First-principles data

1. atomic Al adsorbed on Al/Rh-terminated RhAl(110) precovered with 7.9 P per nm², A = 1.01 nm²: rev-vdW-DF2 (remark: the surface itself rearranges; the layer has a lower arrangement that the search missed; the search may have missed a lower arrangement of the layer) shortest bond from adsorbate Al to surface P 2.48 Å, shortest bond from adsorbate Al to surface Al 2.72 Å, shortest bond from adsorbate Al to surface Rh 3.04 Å